Calculated properties

zinc-blende AlP (F-43m), Ge on Al's site, charge +1, no free-carrier scattering
functional: HSE06 (partly with r2SCAN force constants) + T-matrix and Boltzmann transport
remark: the same calculation in r2SCAN missed its lab check on dopants that give free carriers; the defect's scattering is probably a little low
lattice thermal conductivity at 300 K (1e17 defects/cm³): 105 W/(m K)
lattice thermal conductivity at 300 K (1e18 defects/cm³): 104 W/(m K)
lattice thermal conductivity at 300 K (1e19 defects/cm³): 97.4 W/(m K)
lattice thermal conductivity at 300 K (1e20 defects/cm³): 64.9 W/(m K)
lattice thermal conductivity at 300 K (1e21 defects/cm³): 25.6 W/(m K)

bixbyite In2O3 (Ia-3), chromium-on-indium substitution (Cr_In), C2-symmetric In site, charge +1, 2 unpaired electrons, no free-carrier scattering, 1e20 defects/cm³
functional: PBEsol (partly with r2SCAN force constants) + T-matrix and Boltzmann transport
remark: the same calculation in r2SCAN missed its lab check on dopants that give free carriers; the defect's scattering is probably a little low; leaves out scattering by the defect's spin or reorientation
lattice thermal conductivity at 300 K (free paths limited by boundaries to 20 nm): 3.38 W/(m K)
lattice thermal conductivity at 300 K (free paths limited by boundaries to 100 nm): 5.62 W/(m K)
lattice thermal conductivity at 300 K (free paths limited by boundaries to 1000 nm): 9.48 W/(m K)

GaInO4Zn (R3m), tin-on-gallium substitution (Sn_Ga), ordered model, charge +1, no free-carrier scattering, 1e20 defects/cm³, averaged over directions
functional: HSE06 (partly with r2SCAN force constants) + T-matrix and Boltzmann transport
remark: the same calculation in r2SCAN missed its lab check on dopants that give free carriers; the defect's scattering is probably a little low; the real, disordered material conducts heat much less well
lattice thermal conductivity at 300 K (free paths limited by boundaries to 20 nm): 5.53 W/(m K)
lattice thermal conductivity at 300 K (free paths limited by boundaries to 100 nm): 9.90 W/(m K)
lattice thermal conductivity at 300 K (free paths limited by boundaries to 1000 nm): 16.9 W/(m K)

wurtzite OZn, fluorine-on-oxygen substitution (F_O), charge +1, no free-carrier scattering, 1e20 defects/cm³, averaged over directions
functional: PBEsol (partly with r2SCAN force constants) + T-matrix and Boltzmann transport
remark: the same calculation in r2SCAN missed its lab check on dopants that give free carriers; the defect's scattering is probably a little low
lattice thermal conductivity at 300 K (with only the defect's force-constant change): 38.9 W/(m K)

zinc-blende InP (F-43m), silicon-on-indium substitution (Si_In), charge +1, no free-carrier scattering, 1e20 defects/cm³
functional: PBEsol (partly with r2SCAN force constants) + T-matrix and Boltzmann transport
remark: the same calculation in r2SCAN missed its lab check on dopants that give free carriers; the defect's scattering is probably a little low
lattice thermal conductivity at 300 K (with only the defect's force-constant change): 32.3 W/(m K)

4H-CSi (P63mc), yttrium-on-carbon substitution (Y_C), 4H polytype, quasi-cubic (k) C site, charge +3, Y relaxed off the site, like an interstitial beside a vacancy, no free-carrier scattering, 1e20 defects/cm³, averaged over directions
functional: HSE06 (partly with r2SCAN force constants) + T-matrix and Boltzmann transport
remark: the same calculation in r2SCAN missed its lab check on dopants that give free carriers; the defect's scattering is probably a little low; from a small supercell, whose images affect the defect strongly
lattice thermal conductivity at 300 K (with only the defect's force-constant change): 192 W/(m K)

C (Fd-3m), substitutional nickel dopant (Ni_C), charge -1, 3 unpaired electrons, no free-carrier scattering
functional: HSE06 (partly with r2SCAN force constants) + T-matrix and Boltzmann transport
remark: the same calculation in r2SCAN missed its lab check on dopants that give free carriers; leaves out scattering by the defect's spin or reorientation; from a small supercell, whose images affect the defect strongly
lattice thermal conductivity at 300 K (1e17 defects/cm³): 2590 W/(m K)
lattice thermal conductivity at 300 K (1e18 defects/cm³): 2420 W/(m K)
lattice thermal conductivity at 300 K (1e19 defects/cm³): 1720 W/(m K)
lattice thermal conductivity at 300 K (1e20 defects/cm³): 669 W/(m K)

monoclinic ZrO2 (P21/c), As on Zr's site, charge -1, no free-carrier scattering, averaged over directions
functional: r2SCAN + T-matrix and Boltzmann transport
remark: this method missed its lab check on dopants that give free carriers; the defect's scattering is probably a little low; the host's anharmonic force constants fit less well than usual
lattice thermal conductivity at 300 K (1e17 defects/cm³): 10.8 W/(m K)
lattice thermal conductivity at 300 K (1e18 defects/cm³): 10.8 W/(m K)
lattice thermal conductivity at 300 K (1e19 defects/cm³): 10.6 W/(m K)
lattice thermal conductivity at 300 K (1e20 defects/cm³): 9.74 W/(m K)
lattice thermal conductivity at 300 K (1e21 defects/cm³): 6.43 W/(m K)

wurtzite BeO, nitrogen-on-oxygen substitution (N_O), neutral, 1 unpaired electron, 1e20 defects/cm³
functional: HSE06 (partly with r2SCAN force constants) + T-matrix and Boltzmann transport
remark: the same calculation in r2SCAN missed its lab check; leaves out scattering by the defect's spin or reorientation
lattice thermal conductivity at 300 K (perpendicular to c): 226 W/(m K)
lattice thermal conductivity at 300 K (along c): 213 W/(m K)

α-Al2O3 (R-3c), interstitial Mg, charge +2, no free-carrier scattering, 1e20 defects/cm³, averaged over directions
functional: HSE06 (partly with r2SCAN force constants) + T-matrix and Boltzmann transport
remark: the same calculation in r2SCAN missed its lab check on dopants that give free carriers; the defect's scattering is probably a little low
lattice thermal conductivity at 300 K (with only the defect's force-constant change, as if it had no mass): 30.8 W/(m K)

zinc-blende AlAs, silicon-on-arsenic substitution (Si_As), charge -1, no free-carrier scattering
functional: r2SCAN + T-matrix and Boltzmann transport
remark: this method missed its lab check on dopants that give free carriers; the defect's scattering is probably a little low
lattice thermal conductivity at 300 K (1e17 defects/cm³): 100 W/(m K)
lattice thermal conductivity at 300 K (1e18 defects/cm³): 99.7 W/(m K)
lattice thermal conductivity at 300 K (1e19 defects/cm³): 93.1 W/(m K)
lattice thermal conductivity at 300 K (1e20 defects/cm³): 64.8 W/(m K)
lattice thermal conductivity at 300 K (1e21 defects/cm³): 27.1 W/(m K)

beta-Ga2O3, lithium-on-gallium substitution (Li_Ga), tetrahedral Ga site, charge -2, no free-carrier scattering, 1e20 defects/cm³, axes b < c < a
functional: PBEsol (partly with r2SCAN force constants) + T-matrix and Boltzmann transport
remark: the same calculation in r2SCAN missed its lab check on dopants that give free carriers; the defect's scattering is probably a little low; the change in the bonds probably reaches beyond the atoms calculated
lattice thermal conductivity at 300 K (along a): 11.6 W/(m K)
lattice thermal conductivity at 300 K (along b): 18.4 W/(m K)
lattice thermal conductivity at 300 K (perpendicular to a and b): 14.9 W/(m K)

cassiterite (O2Sn), molybdenum-on-tin substitution (Mo_Sn), charge +2, no free-carrier scattering, averaged over directions
functional: HSE06 (partly with r2SCAN force constants) + T-matrix and Boltzmann transport
remark: the same calculation in r2SCAN missed its lab check on dopants that give free carriers; the defect's scattering is probably a little low; the change in the bonds probably reaches beyond the atoms calculated
lattice thermal conductivity at 300 K (1e17 defects/cm³): 47.7 W/(m K)
lattice thermal conductivity at 300 K (1e18 defects/cm³): 47.4 W/(m K)
lattice thermal conductivity at 300 K (1e19 defects/cm³): 45.0 W/(m K)
lattice thermal conductivity at 300 K (1e20 defects/cm³): 33.1 W/(m K)
lattice thermal conductivity at 300 K (1e21 defects/cm³): 14.7 W/(m K)

Ge-I, interstitial arsenic (As_i), charge -1, no free-carrier scattering, 1e20 defects/cm³
functional: r2SCAN + T-matrix and Boltzmann transport
remark: this method missed its lab check on dopants that give free carriers; rough, as an atom is too loosely held to be harmonic
lattice thermal conductivity at 300 K (with only the defect's force-constant change, as if it had no mass): 29.7 W/(m K)

zinc-blende GaSb
functional: HSE06 (partly with r2SCAN force constants) + Boltzmann transport (3- and 4-phonon scattering)
remark: only informally compared with measurements
lattice thermal conductivity at 300 K (isotopically pure): 42.0 W/(m K)

Si-I, interstitial boron (B_i), charge +1, no free-carrier scattering
functional: HSE06 (partly with r2SCAN force constants) + T-matrix and Boltzmann transport
remark: the same calculation in r2SCAN missed its lab check on dopants that give free carriers; from a small supercell, whose images affect the defect strongly
lattice thermal conductivity at 300 K (1e17 defects/cm³): 174 W/(m K)
lattice thermal conductivity at 300 K (1e18 defects/cm³): 172 W/(m K)
lattice thermal conductivity at 300 K (1e19 defects/cm³): 162 W/(m K)
lattice thermal conductivity at 300 K (1e20 defects/cm³): 120 W/(m K)
lattice thermal conductivity at 300 K (1e21 defects/cm³): 68.8 W/(m K)

wurtzite GaN (P63mc), P on Ga's site, charge +2, no free-carrier scattering, 1e20 defects/cm³, averaged over directions
functional: HSE06 (partly with r2SCAN force constants) + T-matrix and Boltzmann transport
remark: the same calculation in r2SCAN missed its lab check on dopants that give free carriers; the defect's scattering is probably a little low
lattice thermal conductivity at 300 K (with only the defect's force-constant change): 162 W/(m K)

zinc-blende AsIn (F-43m), selenium-on-arsenic substitution (Se_As), charge +1, no free-carrier scattering, 1e20 defects/cm³
functional: HSE06 (partly with r2SCAN force constants) + T-matrix and Boltzmann transport
remark: the same calculation in r2SCAN missed its lab check on dopants that give free carriers; the defect's scattering is probably a little low
lattice thermal conductivity at 300 K (with only the defect's force-constant change): 23.6 W/(m K)

wurtzite AlN (P63mc), germanium-on-aluminum substitution (Ge_Al), charge -1, no free-carrier scattering, 1e20 defects/cm³, averaged over directions
functional: r2SCAN + T-matrix and Boltzmann transport
remark: this method missed its lab check on dopants that give free carriers; the defect's scattering is probably a little low
lattice thermal conductivity at 300 K (with only the defect's force-constant change): 128 W/(m K)

BN (F-43m), Na on B's site, charge -2, no free-carrier scattering, 1e20 defects/cm³
functional: PBEsol (partly with r2SCAN force constants) + T-matrix and Boltzmann transport
remark: the same calculation in r2SCAN missed its lab check on dopants that give free carriers; the defect's scattering is probably a little low
lattice thermal conductivity at 300 K (with only the defect's force-constant change): 370 W/(m K)

ZB AsGa, hafnium-on-gallium substitution (Hf_Ga), charge +1, no free-carrier scattering, 1e20 defects/cm³
functional: r2SCAN + T-matrix and Boltzmann transport
remark: this method missed its lab check on dopants that give free carriers
lattice thermal conductivity at 300 K (with only the defect's mass change): 27.3 W/(m K)

periclase (MgO), manganese-on-magnesium substitution (Mn_Mg), charge +2, 3 unpaired electrons, no free-carrier scattering, 1e20 defects/cm³
functional: PBEsol (partly with r2SCAN force constants) + T-matrix and Boltzmann transport
remark: the same calculation in r2SCAN missed its lab check on dopants that give free carriers; leaves out scattering by the defect's spin or reorientation
lattice thermal conductivity at 300 K (with only the defect's mass change): 47.3 W/(m K)

zinc-blende Ge0.5Si0.5 (F-43m), magnesium-on-germanium substitution (Mg_Ge), ordered model, neutral, 2 unpaired electrons, 1e20 defects/cm³
functional: HSE06 (partly with r2SCAN force constants) + T-matrix and Boltzmann transport
remark: the same calculation in r2SCAN missed its lab check; leaves out scattering by the defect's spin or reorientation; the change in the bonds probably reaches beyond the atoms calculated; rough, as its electronic state depends on the k-points; the real, disordered material conducts heat much less well
lattice thermal conductivity at 300 K (free paths limited by boundaries to 20 nm): 7.68 W/(m K)
lattice thermal conductivity at 300 K (free paths limited by boundaries to 100 nm): 15.1 W/(m K)
lattice thermal conductivity at 300 K (free paths limited by boundaries to 1000 nm): 26.0 W/(m K)